crystal	space group	case	theory	result
Hf2TiN3	P-3m1	(10-10) facet, d_slab = 5.5 Å	DFT (PBE)	average nearest-neighbor distance 2.026 angstrom; slab thickness between the outermost nuclei 4.205 angstrom; minimum interatomic distance 1.926 angstrom
FeNiB2	Pmn2_1	(010) facet, d_slab = 15.3 Å	DFT (PBEsol)	average nearest-neighbor distance 1.949 angstrom; slab thickness between the outermost nuclei 14.22 angstrom; minimum interatomic distance 1.807 angstrom
RuFe2	Fmmm	(100) facet, d_slab = 4.3 Å	DFT (PBE)	average nearest-neighbor distance 2.415 angstrom; slab thickness between the outermost nuclei 2.689 angstrom; minimum interatomic distance 2.381 angstrom
RuIrZnSn	P4mm	(110) facet, d_slab = 8.8 Å	DFT (PBEsol)	average nearest-neighbor distance 2.619 angstrom; slab thickness between the outermost nuclei 7.154 angstrom; minimum interatomic distance 2.571 angstrom
Mn2ZnAl	P4/mmm	(110) facet, d_slab = 7.7 Å	DFT (PBEsol)	average nearest-neighbor distance 2.554 angstrom; slab thickness between the outermost nuclei 5.894 angstrom; minimum interatomic distance 2.528 angstrom
B20 manganese monosilicide	-	(001) facet, d_slab = 6.7 Å	DFT (PBEsol)	average nearest-neighbor distance 2.324 angstrom; slab thickness between the outermost nuclei 5.255 angstrom; minimum interatomic distance 2.305 angstrom
SnCSi	P3m1	(11-20) facet, d_slab = 3.6 Å	DFT (PBEsol)	average nearest-neighbor distance 2.014 angstrom; slab thickness between the outermost nuclei 2.808 angstrom; minimum interatomic distance 1.799 angstrom
face-centered cubic ruthenium	-	(111) facet, d_slab = 13.0 Å	DFT-LDA	average nearest-neighbor distance 2.603 angstrom; slab thickness between the outermost nuclei 10.68 angstrom; minimum interatomic distance 2.578 angstrom
MoSiC2	R3m	(11-20) facet, d_slab = 6.2 Å	DFT (PBE)	average nearest-neighbor distance 1.885 angstrom; slab thickness between the outermost nuclei 4.855 angstrom; minimum interatomic distance 1.816 angstrom
LaAu3	-	film, in (0001) orientation,, around 7 angstroms thick, outermost lanthanum swapped out for cadmium	DFT (PBEsol)	average nearest-neighbor distance 2.857 angstrom; vertical height h between the lowest and highest atoms 4.384 angstrom; minimum distance d_min from a substitution site to any atom in the rest of the slab 2.827 angstrom
HfTiMo2Si4	C2/m	(100) facet, d_slab = 18.8 Å	r2SCAN meta-GGA	average nearest-neighbor distance 2.496 angstrom; slab thickness between the outermost nuclei 17.49 angstrom; minimum interatomic distance 2.358 angstrom
cobalt disilicide (CoSi2)	-	film, in (111) orientation,, around 12 angstroms thick, outermost silicon swapped out for vanadium	DFT (PBE)	average nearest-neighbor distance 2.316 angstrom; vertical height h between the lowest and highest atoms 10.78 angstrom; minimum distance d_min from a substitution site to any atom in the rest of the slab 2.325 angstrom
Nb2CS2	R-3m	sheet, 2 layers	PBE+D3(BJ)	average nearest-neighbor distance 2.328 angstrom; vertical height h between the lowest and highest atoms 14.04 angstrom; average layer spacing d_avg 8.390 angstrom
CSi3	Fmm2	(100) facet, d_slab = 6.8 Å	DFT (PBE)	average nearest-neighbor distance 1.879 angstrom; slab thickness between the outermost nuclei 5.618 angstrom; minimum interatomic distance 1.808 angstrom
aluminum selenide (Al2Se3)	Cc	(010) facet, d_slab = 10.0 Å	r2SCAN meta-GGA	average nearest-neighbor distance 2.363 angstrom; slab thickness between the outermost nuclei 8.539 angstrom; minimum interatomic distance 2.313 angstrom
indium phosphide (InP)	-	(110) facet, d_slab = 12.5 Å	DFT (PBEsol)	average nearest-neighbor distance 2.523 angstrom; slab thickness between the outermost nuclei 10.87 angstrom; minimum interatomic distance 2.508 angstrom